Si hopping along Si²⁺-O-Si³⁺ at a Si(111)/SiO2 interface, model A (across 12: Si-O-Si 135°) / PET-MAD (a learned potential) / defect formation energy relative to the atom in c-Si: 3.76 eV / migration barrier: 0.349 eV
germanium jump along Si⁰→Si³⁺→O in Si(110)/SiO<sub>2</sub> interface model D (entry 28: Si-Si distance 2.34 Å, Si-O-Si angle 139°) / PET-MAD (a learned potential) / defect formation energy relative to the atom in c-Si: 3.57 eV / energy difference for the hop (final minus initial): 1.58 eV
P jump between two O neighbors of Si⁴⁺ in amorphous SiO<sub>2</sub> (structure A, around site 129, Si-O-Si = 156° and 124°) / PET-MAD (a learned potential) / defect formation energy relative to the atom in c-Si: 4.25 eV / energy difference for the hop (final minus initial): -0.270 eV